Crystal  Case  Method  Remark  Electronic free energy relative to AbbA BccB stacking with 3×10¹³ electrons per cm² [meV per unit cell]
parallel-stacked bilayer InSe halfway between the AbbA BccB and AbbA CaaC stackings  stacking order: bottom → top, anions: uppercase, doping: symmetric dual gate, carrier temperature: 300 K, geometry: fixed  DFT (LDA)  not checked against measurements  20.72
parallel-stacked bilayer GaS halfway between the AbbA BccB and AbbA CaaC stackings  stacking order: bottom → top, anions: uppercase, doping: symmetric dual gate, carrier temperature: 300 K, geometry: fixed  r²SCAN+rVV10  not checked against measurements  13.26